Calculated properties

Within r2SCAN, cleavage fracture along a (10-10) sheet of He_i defects in AlN (space group #186) (wurtzite structure, 1.62 He per nm² or 1 per 4 primitive cells of the plane, neutral cell, cut between atomic planes 1.79 Å apart, with Al and N outermost on both sides) (remark: not checked against measurements) is found to have a rigid ΔW_sep per He atom (doped minus pure crystal) of -0.78 eV, a maximum traction under rigid separation of 43.0 GPa and a relative change in maximum cleavage stress compared with the pristine crystal of -3.4 %.